Task: estimate the r2SCAN result for Ti2NAs (11-20) [R3m, no. 160] (6.3 Å film).
Answer: average nearest-neighbor distance 2.109 angstrom, extent of the slab's atomic coordinates along the surface normal 5.723 angstrom and smallest interatomic separation 1.939 angstrom

Task: estimate the LDA result for a niobium dopant on a tantalum site in Ta4Mo5 [I4/mmm, no. 139] (1 in 12) (remark: doubtful: it includes the strain energy of another functional's geometry).
Answer: substitution energy 0.1 eV

Q: What does HSE06 give for the neutral oxygen self-interstitial in ZnMnAsO [P4/nmm, no. 129] (32-atom cell)?
A: The density of states within about 0.4 eV of the Fermi energy is 0.195 states/eV per atom, the spin polarization near EF is 17.91 % and the max. atomic spin moment ms is 4.244 μB.

Q: What does r2SCAN+D3(BJ) give for ScAsS3 [P2_1/m, no. 11]?
A: The direction-averaged hole mass mh (harmonic mean) is 0.704 m_0, the G_VRH is 21.08 GPa, the aggregate Young's modulus Y (VRH) is 53.18 GPa and the VRH Poisson's ratio is 0.261.